Computed values

* Al(iPr-amd)I adsorbed on Al-terminated θ-CuAl2(001), iPr-amd: N,N'-diisopropylacetamidinate: RPBE//rev-vdW-DF2 (remark: the same calculation in rev-vdW-DF2 missed its lab check) formation energy with Al(s), CH4(g), NH3(g), HI(g) and H2(g) as reference species 6.97 eV
* amorphous InGaZnO4 capped with amorphous SiO2 (model no. 2), In atom (bonded to 5 O at 2.00 to 2.47 Å; 0.1 Å into the amorphous InGaZnO4 from the interface) in a stack: HSE06 (remark: one small model of the interface) indium partial atomic charge (IAO scheme, ground state) 1.34 e